crystal & symmetry & case & method & remark & result \\
\hline
anatase (titanium dioxide) & - & Fe atom occupying a Ti lattice site (FeTi), net spin 3 μB at charge +1 and 4 μB at charge 0 & HISS + one-dimensional multiphonon theory with HSE06 coupling & the same atoms are lower as another defect; the host also self-traps holes; from an extrapolated curve; such values missed their lab check badly, and real capture can be far faster & hole capture cross-section σ$_p$ at room temperature via direct multiphonon emission, defect charge q = 0 before capture 1.1e-16 cm² \\
monoclinic hafnia & P2$_1$/c, monoclinic & complex formed by an Al atom occupying a Hf lattice site and an Al atom occupying a Hf lattice site (AlHf–AlHf), net spin 2 μB at charge +2 and 1 μB at charge +1 & HSE06 + one-dimensional multiphonon theory & the same atoms are lower as another defect; the host also self-traps holes; from an extrapolated curve; such values missed their lab check badly, and real capture can be far faster & hole capture cross-section σ$_p$ at room temperature via direct multiphonon emission, defect charge q = +1 before capture 1.3e-19 cm²; hole capture cross-section σ$_p$ at 150 K via direct multiphonon emission, defect charge q = +1 before capture 5.4e-22 cm²; hole capture cross-section σ$_p$ at 450 K via direct multiphonon emission, defect charge q = +1 before capture 1.6e-18 cm²; nonradiative hole capture coefficient at room temperature, direct multiphonon emission, for a centre initially in charge state +1 8.6e-13 cm³/s; thermal activation energy of σ$_p$ near 300 K, hole capture by the defect in charge state +1 0.18 eV \\
diamond cubic Si & Fd-3m & interstitial Si, net spin 0 μB at charge 0 and 1 μB at charge -1 & r2SCAN + one-dimensional multiphonon theory with HSE06 coupling & one charge would lose its carrier to a band; such values missed their lab check badly, and real capture can be far faster & electron capture cross-section σ$_n$ at room temperature via direct multiphonon emission, defect charge q = 0 before capture 1.6e-15 cm² \\
3C-SiC & F-43m & Cu on Si's site, net spin 3 μB at charge 0 and 2 μB at charge -1 & HISS + one-dimensional multiphonon theory with HSE06 coupling & the spin is unsure; from an extrapolated curve; other routes probably dominate; such values missed their lab check badly, and real capture can be far faster & electron capture cross-section σ$_n$ at room temperature via direct multiphonon emission, defect charge q = 0 before capture 1.5e-19 cm² \\
α-aluminum oxide & - & Co atom occupying an Al lattice site (CoAl), net spin 3 μB at charge -1 and 2 μB at charge -2 & HISS + one-dimensional multiphonon theory with HSE06 coupling & such values missed their lab check badly, and real capture can be far faster & electron capture cross-section σ$_n$ at room temperature via direct multiphonon emission, defect charge q = -1 before capture 6.1e-19 cm² \\
aluminum nitride & - & Al self-interstitial (Al$_{\mathrm{i}}$), net spin 0 μB at charge +3 and 1 μB at charge +2, in a metastable form at charge +2 & HSE06 + one-dimensional multiphonon theory & one charge is never the lowest (negative U); one vibration describes it poorly; from an extrapolated curve; near or past the s-wave limit, so it only shows fast capture; such values missed their lab check badly, and real capture can be far faster & electron capture cross-section σ$_n$ at room temperature via direct multiphonon emission, defect charge q = +3 before capture 6.6e-13 cm²; electron capture cross-section σ$_n$ at 150 K via direct multiphonon emission, defect charge q = +3 before capture 1.1e-12 cm²; electron capture cross-section σ$_n$ at 450 K via direct multiphonon emission, defect charge q = +3 before capture 5.1e-13 cm²; C$_n$ (300 K, direct multiphonon capture, defect charge q = +3 before capture) 1.4e-05 cm³/s; activation energy of the electron capture cross-section near 300 K, charge state +3 -0.02 eV \\